Simulation summary

At the DLPNO-CCSD(T)/CBS//B3LYP-D4 plus ωB97M-V/SMD solvation level, the aqueous reaction S(O)2(OH)(OOH) + H16Si10 (SMILES [SiH2]1[SiH]2[SiH2][SiH]3[SiH2][SiH]1[SiH2][SiH]([SiH2]2)[SiH2]3) → H2SO4 + H16OSi10 (SMILES O[Si]12[SiH2][SiH]3[SiH2][SiH]([SiH2][SiH]([SiH2]3)[SiH2]1)[SiH2]2) (un-ionized molecules at 1 M in pure water, without explicit solvation) (remark: checked against only a few measurements) shows a reaction free energy at 25 °C of -424.2 kJ/mol.
According to LAK on r²SCAN geometries, an H atom (of a hydroxyl; nearest O at 0.980 and 1.84 Å; its O has Zn at 2.01 Å (which has 4 O), Zn at 2.03 Å (3 O), Zn at 2.06 Å (4 O)) at interstitial H (charge -1; as a hydroxyl; nearest metals Zn at 2.4 Å, Zn at 2.5 Å, Zn at 2.5 Å, Zn at 2.6 Å and Ga at 2.8 Å) in amorphous oxide of Ga and Zn in the atomic ratio 1:5 (remark: such values missed their lab check, which had only other elements; a learned potential made the glass; metals trap two of the electrons, and in HSE06 such forms are almost never as stable as charge +1; includes a lasting rearrangement of the glass) has a nuclear quadrupole coupling constant C_Q of ²H of 0.245 MHz and a quadrupolar asymmetry parameter ηQ of 0.01.